Cu2MgIn2S5 [Cm, #8] by AMSET without the carriers' screening of phonons (r2SCAN's bands fitted to HSE06's, with spin-orbit coupling) → hole mobility at 600 K (AMSET) 11 cm2/V·s, AMSET power factor S²σ at optimal hole doping at 600 K 5.8 μW/(cm K²), p-type Seebeck coefficient S (10¹⁹ cm⁻³, 600 K, AMSET) 402 μV/K, p-type zT_max at 600 K for an assumed κ_lat 0.30, hole drift mobility along the second-best axis at T = 600 K from AMSET 5 cm2/V·s, hole POP scattering rate at 600 K (undoped crystal) 158.4 per ps
MgTa2O6 [P42/mnm, #136] by HSEsol → net magnetic moment μ 0.00 Bohr magnetons per atom
KLiS [P4/nmm, #129] by hybrid DFT (HSE06) → calculated band gap 4.26 eV
Tb5Te6 [C2/m, #12] by DFT (r2SCAN) → phonon-limited resistivity at 300 K along the most conductive direction (r2SCAN) 35.33 μΩ-cm
HgGa4As4Se [Imm2, #44] by hybrid DFT (HSE06) → calculated minimum direct band gap 1.04 eV
Ag2CdSiSe3S (110) [Pmn21, #31] by DFT (r2SCAN) → surface energy per unit area 0.23 J/m^2
Ti2V2C3 [C2/m, #12] by DFT (r2SCAN) → net magnetic moment μ 0.00 Bohr magnetons per atom
Cs2NaSbBr6 [Fm-3m] by hybrid DFT (HSE06) → calculated minimum direct band gap 3.41 eV
Lu6Te2S (11-1) [P21/c, #14] by DFT (r2SCAN) → surface energy per unit area 1.02 J/m^2
La2InTe (111) [Fm-3m, #225] by DFT (r2SCAN) → vacuum work function 3.43 eV
Bi4Mn3ScO12 [C2, #5] by DFT (r2SCAN) → density ρ 8.09 g/cc, E_compound − E_competing phases 41 meV atom⁻¹, energy of cohesion 4.73 eV per atom
ErSiO [R-3m, #166] by r2SCAN+rVV10 → mean atomic volume 16.5 Å3/atom